Simulation summary

When Ga on Al's site next to La on Al's site in α-Al2O3 (R-3c) (charge +1, spin 1/2, about C1 symmetry, nucleus: Al with 6 O at 1.79 to 2.04 Å, 2.0 Å from the atom with the most spin) is calculated with PBEsol on HSE06 geometries (remark: the isotropic part lacks core polarization), the isotropic ²⁷Al hyperfine coupling a is -10.8 MHz and the axial ²⁷Al hyperfine coupling b (A∥ = a + 2b) is 0.59 MHz.
We ran PBEsol on HSE06 geometries on the Zr-vacancy pair (Zr_{Al}–V_{Al}) in AlN (charge +1, spin 3/2, about Cs symmetry, nucleus: Al with 4 N at 1.87 to 1.88 Å, 1.87 Å from the atom with the most spin, mean of 2 alike) (remark: the ground state is unsure; the isotropic part lacks core polarization) and found that its isotropic ²⁷Al hyperfine coupling a is -8.25 MHz and its axial ²⁷Al hyperfine coupling b (A∥ = a + 2b) is 0.36 MHz.